compound; symmetry; case; method; remark; result
Sr3Ag2Fe2O5S2; I4/mmm; V_Fe^{0} defect, 28-atom simulation cell; WC; not the ground state; "DOS near EF (about ±0.4 eV) 0.272 states/eV per atom; spin polarisation near the Fermi level -18.09 %; cell spin magnetic moment 11.53 μ_B; largest single-site spin moment (m_max) 3.380 μ_B"
Sr5Ge2Sb; Fmmm; neutral Ge vacancy, 32-atom cell; rev-vdW-DF2; -; DOS near EF (about ±0.4 eV) 0.452 states/eV per atom
ZrCuGe2; P4/nmm; Si_Ge defect (4-fold site), substituted fraction x = 1/16; GAM; -; DOS near EF (about ±0.4 eV) 0.343 states/eV per atom
Zr3SnSe6Te2; P1; -; r²SCAN+D3(BJ); -; DOS near EF (about ±0.4 eV) 0.226 states/eV per atom
Y2IrSi; C2; Ag substituting for Ir, 1 in 7; DFT (LDA); -; DOS near EF (about ±0.4 eV) 0.770 states/eV per atom
Sc6As2Te3Se; C2/m; Se_As^{0} defect, 36-atom simulation cell; OFR2; -; DOS near EF (about ±0.4 eV) 0.539 states/eV per atom
Fe2TlSnO6; R3; -; r²SCAN+rVV10; -; "DOS near EF (about ±0.4 eV) 0.358 states/eV per atom; spin polarisation near the Fermi level -25.02 %; largest single-site spin moment (m_max) 3.913 μ_B"
W4MoC5; P-6m2; O substituting for C (site 1 of 3), 2.86% O; hybrid DFT (HSE06); -; DOS near EF (about ±0.4 eV) 0.084 states/eV per atom
V3Sn; P4/mmm; neutral vanadium on the Sn site, 32-atom simulation cell; OFR2; -; DOS near EF (about ±0.4 eV) 0.987 states/eV per atom
Zr4GaSi; I422; -; WC; -; DOS near EF (about ±0.4 eV) 0.876 states/eV per atom
Ba2CaAu; P4/mmm; Ca_i^{0} defect, 32-atom simulation cell; HISS; -; DOS near EF (about ±0.4 eV) 0.831 states/eV per atom
Ti2PdN; R-3m; neutral N vacancy, 28-atom cell; DFT (r2SCAN); doubtful: the average over energy may be far from the value at the Fermi level itself, and can even change the other way; DOS near EF (about ±0.4 eV) 0.714 states/eV per atom